Computed values

Task: estimate the rSCAN result for the (11-20) surface of Mg4S3Te [P3m1] (6.2 Å film).
Answer: E_vac − E_CBM 2.85 eV